Calculated properties

## layered hexagonal Al₀.₆₇Sc₀.₃₃N alloyed with Ga (25% of the cation sublattice), flat layers imposed, fully relaxed, single Al₂₀Sc₁₆Ga₁₂N₄₈ SQS
r2SCAN+rVV10 results
average AIM (Bader) charge of Al: 2.51 e
average AIM (Bader) charge of Ga: 1.68 e
average AIM (Bader) charge of Sc: 1.89 e
average AIM (Bader) charge of N: -2.09 e

## Pbcn-phase Hf₀.₅Zr₀.₅O₂ supercell with substitutional doping of 12.5 Al per 100 cations and 6.25 F per 100 anions, fully relaxed, single Hf₁₄Zr₁₄Al₄O₆₀F₄ SQS
r2SCAN+rVV10 results
average AIM (Bader) charge of Al: 2.61 e
average AIM (Bader) charge of Hf: 2.73 e
average AIM (Bader) charge of Zr: 2.70 e
average AIM (Bader) charge of O: -1.38 e
average AIM (Bader) charge of F: -0.87 e

## monoclinic P21/c Hf₀.₅Zr₀.₅O₂ with 6.25% cation-site Al doping and 1.56% of O sites vacant for charge compensation, polar-phase (001) in-plane lattice, ε∥ = -3%, this phase in its lowest-energy epitaxial orientation, single quasirandom Hf₁₅Zr₁₅Al₂O₆₃ supercell
r2SCAN+rVV10 results
average AIM (Bader) charge of Al: 2.59 e
average AIM (Bader) charge of Hf: 2.71 e
average AIM (Bader) charge of Zr: 2.67 e
average AIM (Bader) charge of O: -1.36 e

## wurtzite AlN with Mg on 16.7% of the cation sites and Zr on 16.7% of the cation sites, (0001) film at +2% biaxial strain, one quasi-random Al32Mg8Zr8N48 cell
r2SCAN+rVV10 results
average AIM (Bader) charge of Al: 2.49 e
average AIM (Bader) charge of Mg: 1.70 e
average AIM (Bader) charge of Zr: 2.30 e
average AIM (Bader) charge of N: -2.33 e

## wurtzite AlN with Sc on 27.1% of the cation sites, (0001) film at 0% biaxial strain, one quasi-random Al35Sc13N48 cell
r2SCAN+rVV10 results
average AIM (Bader) charge of Al: 2.49 e
average AIM (Bader) charge of Sc: 1.88 e
average AIM (Bader) charge of N: -2.33 e

## wurtzite AlN with Mg on 16.7% of the cation sites and Ti on 16.7% of the cation sites, (0001) film at +1% biaxial strain, one quasi-random Al32Mg8Ti8N48 cell
r2SCAN+rVV10 results
average AIM (Bader) charge of Al: 2.50 e
average AIM (Bader) charge of Mg: 1.70 e
average AIM (Bader) charge of Ti: 2.04 e
average AIM (Bader) charge of N: -2.29 e

## Sr and Hf co-doped wurtzite AlN (4.17% and 4.17% of cation sites, respectively), fully relaxed, single Al₄₄Sr₂Hf₂N₄₈ SQS
r2SCAN+rVV10 results
average AIM (Bader) charge of Al: 2.50 e
average AIM (Bader) charge of Sr: 1.40 e
average AIM (Bader) charge of Hf: 2.35 e
average AIM (Bader) charge of N: -2.44 e

## layered hexagonal Al₀.₆₇Sc₀.₃₃N alloyed with Ga (16.7% of the cation sublattice), flat layers imposed, film constrained in plane to the (0001) net of the wurtzite phase, equibiaxial strain +3%, alloy modeled by one Al₂₄Sc₁₆Ga₈N₄₈ SQS
r2SCAN+rVV10 results
average AIM (Bader) charge of Al: 2.51 e
average AIM (Bader) charge of Sc: 1.87 e
average AIM (Bader) charge of Ga: 1.69 e
average AIM (Bader) charge of N: -2.16 e